Computed values

Crystal & Space group & System & Functional & Density of states within about 0.2 eV of the Fermi energy [states/eV per atom] & Total energy per atom referenced to zero strain [meV atom⁻¹] & Direction-averaged in-plane stress σip (positive for tension) [GPa] \\
\hline
Sc₄S₃ & Cmmm & biaxially strained by -3% in the (001) plane & r2SCAN meta-GGA & 0.468 & 20.97 & -5.951 \\